According to B3LYP-D4/C-PCM, the third transition state in the aqueous cleavage of the Ge-O bond of Ge(OH)F2-OSiH3 (a cluster model of SiGe's oxide) by F⁻ (3 further explicit waters, etchant at 1 mol/L, associative path; at this point: Ge-F forms and H transfer) has a distance between the central Ge and the leaving O of 1.837 angstrom, a modulus of the imaginary frequency ω<sub>i</sub> of 180 cm-1, a length of the forming Ge–F bond of 2.222 angstrom and an angle between the forming bond and the leaving-group bond of 179 deg.

At the HSE06 on r2SCAN+rVV10 geometries level, HfO<sub>2</sub>:Y (Pca2₁, 6.25% cation-site substitution, 1.56% of O sites vacant for charge balance) (epitaxial constraint: polar phase (111), biaxial strain 0%, orientation of lowest energy for this phase, 1 SQS, Hf<sub>30</sub>Y<sub>2</sub>O<sub>63</sub>) (remark: not checked against measurements) shows a relative energy with respect to the ferroelectric Pca2_1 film of 0.0 meV per formula unit.

According to HSE06 on r2SCAN+rVV10 geometries, a bilayer of GaSe-type Ga2SSe (Se-Ga-Ga-S from the bottom) on ZrS2 in AbC AbbA stacking (stacking sequence read from the bottom up, capital letters denote anions, lattice-matched by strain) (remark: not checked against measurements) has a valence band edge E<sub>v</sub> relative to the upper vacuum level (at fractional position 0.21 along the line from Γ to K) of -6.547 eV, a layer-resolved VBM weight (layer 1, numbered bottom to top) of 9 %, a layer-resolved VBM weight (layer 2, numbered bottom to top) of 91 %, a CB edge position (M point) vs. top vacuum level of -5.296 eV, a share of the CBM partial charge density in layer 1 from the bottom of 99 % and a share of the CBM partial charge density in layer 2 from the bottom of 1 %.

According to DFT (r2SCAN), an isolated [10-10] nanowire with a diameter of 0.62 nm, made of trigonal ditantalum nitride (Ta<sub>2</sub>N) (space group P-3m1, No. 164) (12 atoms/cell, cell formula Ta<sub>8</sub>N<sub>4</sub>, 300 K, I ∥ wire axis) (remark: not checked against measurements; magnetic here, unlike the bulk, perhaps spuriously; another spin state competes) has a Sharvin conductance of 1.62 G₀, a ballistic conductance normalised to cross-sectional area of 0.417 ×10¹⁵ S/m², a (G<sub>bal</sub>/A)/(G<sub>bal</sub>/A)_bulk of 0.591, an electrical conductivity normalized to the bulk value for the same constant relaxation time of 0.264 and a majority-spin ballistic conductance fraction G<sub>maj</sub>/(G<sub>maj</sub> + G<sub>min</sub>) of 67 %.

According to RPBE//r2SCAN+rVV10, the removal of one surface atom as CF4(g) on initially bare 4H-SiC(11-20) after adsorption of 18.6 F per nm² (surface area of 1.07 nm² per cell) (remark: not checked against measurements; a rebuilt layer, which a real surface needn't reach; an upper bound) has an energy of removal at the most favourable site found, using surface ligands where any are needed of 5.25 eV.

At the DFT (r2SCAN) level, an O self-interstitial in cubic yttrium oxide (space group Ia-3, No. 206) (charge +1, C1 symmetry, local vibrational mode: the only one, mainly a stretch of O-O) shows a kinetic energy distribution (KED) fraction for the O atom in the defect of 0.50, a mode kinetic energy fraction on O at 1.35 Å from the defect's O of 0.49 and a tilt of the defect O atom's oscillation direction away from ⟨110⟩ of 11 deg.

According to rev-vdW-DF2, O<sub>2</sub> on Ru(0001) with 5.9 preadsorbed CH<sub>3</sub> per nm² (in-plane cell area 1.02 nm²) (remark: an adsorbed state may be short-lived) has a net QTAIM charge on the adsorbate of -0.88 e, a work function change upon adsorption, ΔΦ of 0.66 eV and an upper end of the adsorbate's harmonic vibrational spectrum of 663 cm-1.

At the transition-state theory with Eckart tunneling on ωB97M-V//ωB97X-D3(BJ) level, Rh(Me-amd)(CO)<sub>2</sub> + HI → RhH(Me-amd)I(CO)<sub>2</sub> (oxidative addition, gas phase) (Me-amd: N,N'-dimethylacetamidinate) (remark: this method missed its lab check on rates; may be far slower at low pressure) shows a base-10 logarithm of the limiting high-pressure rate constant k<sub>∞</sub> in cm³ molecule⁻¹ s⁻¹ at 100 °C of -16.6, a base-10 logarithm of the limiting high-pressure rate constant k<sub>∞</sub> in cm³ molecule⁻¹ s⁻¹ at 200 °C of -16.0, a base-10 logarithm of the limiting high-pressure rate constant k<sub>∞</sub> in cm³ molecule⁻¹ s⁻¹ at 300 °C of -15.7 and a base-10 logarithm of the limiting high-pressure rate constant k<sub>∞</sub> in cm³ molecule⁻¹ s⁻¹ at 400 °C of -15.4.